r2SCAN on HSE06 geometries run on o-hafnium dioxide (Pca21), Y atom occupying a Hf lattice site neighboring an Y atom occupying a Hf lattice site, charge -1, spin 1/2, about C1 symmetry, nucleus: Hf with 7 O at 2.03 to 2.28 Å, 4.51 Å from the atom with the most spin (remark: this charge is never the stable one; the electron may be partly the host's own; the isotropic part lacks core polarization) finished: Hf-177 isotropic HFCC = 1.47 MHz, axial part (A∥ − A_iso)/2 of the ¹⁷⁷Hf hyperfine tensor = 2.21 MHz